Simulation summary

NiGeRuO5 (space group P-1) by r2SCAN+U -> ΔHf -1.48 eV/atom
Sn2W3 (space group P-3m1) by r²SCAN -> ΔHf 0.07 eV/atom
B2FeO6Ti (space group P1) by r2SCAN+U -> ΔHf -2.58 eV/atom
Fe4NiPt2 (space group I4/mmm) by r²SCAN -> ΔHf -0.18 eV/atom
Mg3N3Sc (space group P-31m) by r²SCAN -> ΔHf -0.98 eV/atom
BaAs2O6 (space group P4132) by PBEsol -> ΔHf -1.79 eV/atom
MgMo2N4Zn (space group Pm) by r²SCAN -> ΔHf -0.73 eV/atom
Ba3MgTe4 (space group P63/mmc) by r²SCAN -> ΔHf -1.73 eV/atom
Mo4O11P2 (space group P-1) by r2SCAN+U -> ΔHf -2.15 eV/atom
Mn2Na2Ni3O10Sn2 (space group P-1) by r²SCAN -> ΔHf -1.63 eV/atom
Ge9Sc15Si (space group P63mc), NM calculation by r²SCAN -> ΔHf -0.88 eV/atom
NbS5Y2 (space group P1) by r2SCAN+rVV10 -> ΔHf -1.93 eV/atom
PoSeTe (space group P-3m1) by rev-vdW-DF2 -> ΔHf -0.05 eV/atom
BaMnO2 (space group I-42d) by r2SCAN+U -> ΔHf -2.37 eV/atom
GeO4Ru (space group Cmcm) by r²SCAN -> ΔHf -1.32 eV/atom
CrF3 (chromic fluoride) (space group R-3c) by r2SCAN+U -> ΔHf -3.04 eV/atom; vs measured: formation enthalpy = -1174 kJ/mol, or -3.042 eV/atom (298 K)
Mg2Nb3W5 (space group R-3m) by r²SCAN -> ΔHf 0.00 eV/atom
Co3Mn2NiSi3 (space group P63/mcm) by r²SCAN -> ΔHf -0.35 eV/atom
O5Sc2Sr2 (space group Pnma) by r²SCAN -> ΔHf -3.44 eV/atom
O12S2Ti3 (space group Cccm) by r2SCAN+U+rVV10 -> ΔHf -2.35 eV/atom
NiFeAl2S5 (space group C2/m) by r2SCAN+rVV10 -> ΔHf -0.87 eV/atom
Ti6Fe7Zn5 (space group P-3m1) by r²SCAN -> ΔHf -0.22 eV/atom
CrV2CN2 (space group P3m1) by r²SCAN -> ΔHf -0.82 eV/atom
Bi2FePdO6 (space group P-1) by r2SCAN+U+rVV10 -> ΔHf -1.13 eV/atom
NbCo2As3 (space group Pmn21) by r2SCAN+rVV10 -> ΔHf -0.41 eV/atom
Se5Sr2Y2 (space group C2/m) by r²SCAN -> ΔHf -2.27 eV/atom
Au2CmBr5 (space group P-1) by r2SCAN+rVV10 -> ΔHf -0.99 eV/atom
CrMn2S6Sb (space group C2/m) by r2SCAN+U+rVV10 -> ΔHf -0.67 eV/atom
Th2CoC2 (space group I4/mmm) by r2SCAN+rVV10 -> ΔHf -0.38 eV/atom
As5InPt3 (space group P212121) by r2SCAN+rVV10 -> ΔHf -0.46 eV/atom
LiMoAsS (space group P63mc) by r2SCAN+rVV10 -> ΔHf -0.84 eV/atom
Al2Se3 (dialuminum triselenide) (space group Pnma) by r2SCAN+rVV10 -> ΔHf -0.96 eV/atom; vs measured: Al2Se3 (phase not stated): formation enthalpy = -129 kcal/mol (298 K)